Computed values

an unsupported 6-cation-layer ZrO2 (101) slab cleaved from the tetragonal P42/nmc phase (indexed on a 3.6 × 3.6 × 5.2 Å cell, bare, doped with 1 Al for Zr and 1 interstitial H per 45 Å² cell, dopants in the outermost cation layer) was studied in LDA on r²SCAN+rVV10 geometries (remark: not checked against measurements), where its ΔE_sol(Al) (corundum + H2O in, monoclinic ZrO2 out) equals -0.256 eV per Al and its dopant-induced shift in the vacuum-level step ΔE_vac (dopant side minus far side) equals -0.48 eV.
a Pca2_1 HfO2 (100) slab in vacuum (6 cation layers) (polar axis c, 1×2 cell, bare, doped with 1 Al for Hf and 1 interstitial H per 51 Å² cell, dopants in the outermost cation layer) was studied in PBEsol on r²SCAN+rVV10 geometries (remark: not checked against measurements; the doped film is only metastable), where its ΔE_sol(Al) (corundum + H2O in, monoclinic HfO2 out) equals -1.055 eV per Al and its dopant-induced shift in the vacuum-level step ΔE_vac (dopant side minus far side) equals -0.20 eV.